Simulation summary

r2SCAN+rVV10//rev-vdW-DF2 run on Si3H8 adsorbed on Si-terminated Mo3Si(110) (remark: the same calculation in rev-vdW-DF2 missed its lab check on binding energies) finished: harmonic free energy of adsorption at 10 Pa and 200 °C = -0.81 eV, harmonic free energy of adsorption at 10 Pa and 300 °C = -0.50 eV, harmonic free energy of adsorption at 10 Pa and 400 °C = -0.20 eV
RPBE + defect scattering theory run on CoSi (P213, cubic), In_{Co} center (remark: not checked against measurements; only the initial slope, as a whole at.% may add far less; may not be converged with the cell's size) finished: Δρ0/c in the dilute limit = 1230 μΩ cm per at.%
r2SCAN meta-GGA run on amorphous InGaZnO4 of low density (5.53 g/cm³), Ga atom (bonded to 4 O; 3.26 Å from the defect) at interstitial H (charge -1; as a hydroxyl; nearest metals Zn at 2.4 Å, Zn at 2.5 Å, Zn at 2.7 Å, In at 3.2 Å and Ga at 3.3 Å) (remark: such values missed their lab check; a learned potential made the glass; it may ionize in a larger cell; metals trap two of the electrons, and in HSE06 such forms are almost never as stable as charge +1; includes a lasting rearrangement of the glass) finished: gallium-71 quadrupolar coupling C_Q = -18.4 MHz, electric field gradient asymmetry parameter = 0.61
r2SCAN meta-GGA run on antipolar Pbca phase of HfO2 with Sr substituted on 3.12% of the cation sites and 1.56% of the O sites vacant for charge compensation, clamped to the polar phase's (111) plane at +1% biaxial strain, in its own lowest orientation, one quasi-random Hf31SrO63 cell (remark: not checked against measurements) finished: total energy relative to the ferroelectric orthorhombic (Pca2_1) film = -11.7 meV per formula unit
r2SCAN meta-GGA run on polar orthorhombic (Pca21) ZrO2 with Ca on 3.12% of the cation sites and compensating vacancies on 1.56% of the O sites, clamped to the polar phase's (001) plane at -1% biaxial strain, in its own lowest orientation, one quasi-random Zr31CaO63 cell (remark: not checked against measurements) finished: total energy relative to the ferroelectric orthorhombic (Pca2_1) film = 0.0 meV per formula unit
optB88-vdW//rev-vdW-DF2 run on loss of one H atom from adsorbed CH3NC(CH3)NCH2O to the Cu(111) surface, leaving CH3NC(CH3)NCHO* and H* (remark: the same calculation in rev-vdW-DF2 missed its lab check) finished: activation energy (Ea) relative to the adsorbed reactant state = 0.84 eV
ωB97M-V//ωB97X-D3(BJ) run on gaseous V(SH)4⁺, cation of: tetrakis(sulfanyl)vanadium finished: multiplicity of the electronic ground state = 1
r2SCAN on HSE06 geometries run on 4H-SiC, B_{Si}-O_{C} pair, 4H polytype, charge 0, spin 1/2, on the hexagonal site of C and the quasi-cubic site of Si, about Cs symmetry, nucleus: B with 3 C at 1.65 Å, part of the defect and with the most spin (remark: in a test radical the isotropic part was over 25% off the all-electron value) finished: ¹¹B Fermi contact term A_iso = 63.7 MHz, ¹¹B anisotropic hyperfine constant b (A∥ = a + 2b) = 19.7 MHz
transition-state theory on r2SCAN+rVV10 run on bare TiN(100), (tert-butyl)(dimethylamino)dimethylsilane adsorbed, 1.16 nm² cell, gas at 10 Pa (remark: not checked against measurements) finished: log10 θeq of the intact molecule at 250 °C, neglecting reactions = -5.8
DFT (PBEsol) run on Ti substituting for Al at the Σ5 (310)[001] symmetric tilt grain boundary in RuAl with the CsCl structure, one solute atom per 0.84 nm² (remark: not checked against measurements) finished: segregation energy at the most stable site, relative to a substitutional site in bulk RuAl (negative = favorable segregation) = 0.11 eV
HSE06 ΔSCF on r2SCAN+rVV10 geometries run on (101) face of alpha-cristobalite SiO2 carrying 4.9 hydroxyls per square nanometre as single silanols, C atom (bonded to H, 2 C and Sc; C-C 1.41 Å, C-Sc 2.49 Å; one of 10 alike) of intact adsorbed ScCp3, coverage 0.61 per nm² (remark: not checked against measurements; partly dissociated, with a bond stretched by over 18%) finished: core-level C 1s binding-energy shift (relative to C bonded to H, 2 C and Sc in gaseous ScCp3) = -0.35 eV
PBE0-D3(BJ) run on gaseous Cu(thd), thd: 2,2,6,6-tetramethyl-3,5-heptanedionato finished: d_Cu-O (central atom-ligand bond) = 1.872 Å, IAO atomic charge at the Cu centre = 0.71 e, Bader charge of the central Cu atom = 0.69 e
DD-PBE0 run on substitutional chlorine impurity (Cl_O) in amorphous In-Ga-Zn-O of composition In:Ga:Zn = 1:2:1, mean over sites (remark: a learned potential made the glass; not checked against measurements; some of its traps are shallow in r2SCAN, and may ionise in a larger cell) finished: transition level ε(-/+) measured down from the CBM = -0.25 eV
r2SCAN meta-GGA run on wurtzite AlN (P63mc), interstitial Zn finished: Q_Bader(Zn), q = +2 = 0.94 e, Q_Bader(Zn), q = 0 = -0.30 e
r2SCAN-D4//ωB97X-D3(BJ) run on CHF2CHF2 → CHF2CF2 + H (gas phase), parent molecule: 1,1,2,2-tetrafluoroethane (remark: not checked against measurements) finished: BDE at 0 K = 4.13 eV
r2SCAN meta-GGA run on non-crystalline Ga2O3, O atom (bonded to 4 Ga; to 3 Ga without the defect; 2.65 Å from the defect) at interstitial H (charge -1; as a hydroxyl; nearest metals Ga at 2.4 Å, Ga at 2.4 Å, Ga at 2.8 Å, Ga at 3.2 Å and Ga at 3.4 Å) (remark: not checked against measurements; a learned potential made the glass; metals trap two of the electrons, and in HSE06 such forms are almost never as stable as charge +1; includes a lasting rearrangement of the glass; without the cell's charged background, about 0.2 eV higher per unit of positive charge; with the core hole its sign may differ) finished: initial-state oxygen 1s core-electron binding energy minus its mean value in the film without defects = -0.03 eV, defect-induced initial-state shift in the O 1s binding energy of the same atom = -0.06 eV
PBE0-D3(BJ)//ωB97X-D3(BJ) run on gas-phase dissociative electron attachment e⁻ + GaMe3 → GaMe2⁻ + CH3 (remark: not checked against measurements) finished: thermochemical onset at 0 K = 2.24 eV
scalar-relativistic r2SCAN run on free pair of neutral lanthanum and iridium atoms, lowest electronic state found, the interaction energy over the bare nuclei's repulsion (remark: not checked against measurements; r2SCAN's free La atom has a configuration that isn't the lowest in ωB97M-V; lacks spin-orbit coupling, which matters here) finished: Coulomb screening function at an internuclear distance of 1.8 Å = -6.7e-05, Coulomb screening function at an internuclear distance of 2 Å = -0.000201
DFT (PBEsol) run on (Ca, H) co-doped rutile TiO2 (1 Ti-site Ca and 2 interstitial H in 8 f.u.), lowest arrangement found, stress-free, space group Cm, the ideal rutile cell's axes a ≤ b (remark: not checked against measurements) finished: lattice parameter a = 4.584 Å, unit cell parameter b = 4.859 Å, length of lattice vector c = 3.014 Å, volume per f.u. = 33.48 Å^3, maximum absolute deviation of the lattice angles α, β, γ from 90° = 4.0 degrees
r2SCAN ΔSCF on r2SCAN+rVV10 geometries run on hydroxylated monoclinic HfO2(-111), with 2.3 terminal OH and 2.3 bridging OH per nm², N atom (in C4H13HfN2; bonded to 2 C and Hf) of the adsorbed product of the step O-Hf(NMe2)3* → O-HfH(NMe2)2* + MeN=CH2 (earlier: Hf(NMe2)4 binds at O-H and loses NMe2 as HNMe2), coverage 0.76 per nm² (remark: not checked against measurements; the product may have lower forms) finished: N 1s BE shift from N attached to 2 C and one Hf in TDMAHf vapor = -0.29 eV, initial-state N 1s binding energy shift (vs. N bound to 2 C and Hf in gaseous TDMAH) = 0.58 eV, final-state (FS) term of the N 1s CLS vs. N coordinated by 2 C and Hf in a free TDMAH molecule = -0.87 eV
PBEsol on HSE06 geometries run on GaN, O_{N}-F_{i} pair, charge +1, spin 1/2, about C1 symmetry, nucleus: Ga with 4 N at 1.89 to 1.95 Å, 1.89 Å from the atom with the most spin (remark: this charge is never the stable one; the isotropic part lacks core polarization) finished: gallium-69 contact hyperfine constant = -88.6 MHz, ⁶⁹Ga anisotropic hyperfine parameter b (A∥ = a + 2b) = 1.88 MHz
LAK run on β-LiSn (I41/amd), r2SCAN structure finished: ⟨vF⟩ = 9.94 ×10⁵ m/s
scalar-relativistic CCSD(T) run on free pair of neutral aluminum and gold atoms, lowest electronic state found, spin-unrestricted (remark: unlike r2SCAN's) finished: net number of unpaired electrons at 0.6 Å = 0.00, net number of unpaired electrons at 0.7 Å = 0.00, net number of unpaired electrons at 1.2 Å = 0.00
DFT (PBEsol) run on 8-formula-unit anatase TiO2 cell containing 1 substitutional Dy_Ti and 1 interstitial H_i, lowest arrangement found, stress-free, space group P1 (remark: not checked against measurements) finished: minimum Γ-point optical phonon wavenumber (25-atom cell, without LO/TO splitting) = 54 cm^-1, frequency of the highest zone-center optical mode (25 atoms per cell, no LO/TO splitting) = 3382 cm^-1
ωB97M-V//r2SCAN+rVV10 run on SnF4 (001), reaction Sn(PMe3)* + 4 F* → Sn vacancy + SnF4(PMe3)(g) at a top Sn atom (originally bonded to 6 F), 1.65 nm² cell (remark: not checked against measurements; a state may be metastable) finished: desorption energy of the etching product = 5.31 eV
binary-encounter-Bethe (BEB) theory on Hartree-Fock orbitals with an ωB97M-V threshold run on gaseous CaBr2, name: calcium dibromide (remark: not checked against measurements) finished: 12 eV total electron ionisation (EI) cross-section = 1.20 Å², 15 eV total electron ionisation (EI) cross-section = 3.86 Å², 20 eV total electron ionisation (EI) cross-section = 7.12 Å², 30 eV total electron ionisation (EI) cross-section = 10.4 Å², 50 eV total electron ionisation (EI) cross-section = 12.2 Å², 70 eV total electron ionisation (EI) cross-section = 11.9 Å²
ωB97M-V/SMD//B3LYP-D4 run on fourth transition state in the aqueous cleavage of the Si-O bond of SiH2(OH)-OSiH3 (a cluster model of hydrogen silsesquioxane) by HF with H3O⁺, 3 further explicit waters, etchant at 1 mol/L, its parts already together, associative path; at this point: Si-O breaks finished: Wiberg bond index of the Si–O bond to the leaving group = 0.12, partial charge on the central Si from IAO population analysis = 1.44 e, leaving O atom charge (IAO) = -0.90 e
RPBE//rev-vdW-DF2 run on TiCl4/γ-TiAl(110) (Al-terminated) (remark: the same calculation in rev-vdW-DF2 missed its lab check) finished: binding energy to the surface (negative if bound) = -1.27 eV, formation energy w.r.t. Ti(s) + HCl(g) + H2(g) = -5.94 eV
scalar-relativistic r2SCAN run on free pair of neutral carbon and arsenic atoms, lowest electronic state found, classical scattering by the repulsive part of the potential, by centre-of-mass energy (remark: not checked against measurements) finished: momentum-transfer cross section at 100 eV = 2.27 Å², momentum-transfer cross section at 300 eV = 1.24 Å², momentum-transfer cross section at 1000 eV = 0.575 Å², momentum-transfer cross section at 3000 eV = 0.242 Å²
HSE06 + transition-state theory with a kT/h prefactor run on SiO2/Si0.75Ge0.25(001) interface with the Si0.75Ge0.25 strained to Si, Si dangling bond (backed by two Si and one Ge, a model of the Pb1 centre) near the interface, 1.0 Å into the Si0.75Ge0.25 from interface 1, total charge +1, reaction: Si-H + H in a bond of the channel → bare Si + H2 (remark: one path at one site in one model; the H2 is bound to the site; this method missed its lab check) finished: log10 of the backward rate constant in s⁻¹, including ZPE correction, at 125 °C = 7.0, log10 of the backward rate constant in s⁻¹, including ZPE correction, at 400 °C = 9.7
r2SCAN on HSE06 geometries run on α-quartz GeO2 (P3121, trigonal), B_{Ge} center, charge +1, spin 1, about C1 symmetry (remark: a lower, rearranged state exists) finished: spin population summed over all B atoms = -0.04 electrons, spin population summed over all Ge atoms = -0.03 electrons, spin population summed over all O atoms = 2.07 electrons
HSE06 (partly with r2SCAN force constants) + T-matrix and Boltzmann transport run on diamond (C), Bi_{C} center, charge +1, no free-carrier scattering, 1e20 defects/cm³ (remark: the same calculation in r2SCAN missed its lab check on dopants that give free carriers; from a small supercell, whose images affect the defect strongly) finished: mean phonon-defect scattering rate τ⁻¹ at a frequency of 4 THz = 81 ns⁻¹, mean phonon-defect scattering rate τ⁻¹ at a frequency of 6 THz = 400 ns⁻¹, mean phonon-defect scattering rate τ⁻¹ at a frequency of 8 THz = 84 ns⁻¹, mean phonon-defect scattering rate τ⁻¹ at a frequency of 12 THz = 61 ns⁻¹, mean phonon-defect scattering rate τ⁻¹ at a frequency of 16 THz = 100 ns⁻¹, mean phonon-defect scattering rate τ⁻¹ at a frequency of 24 THz = 110 ns⁻¹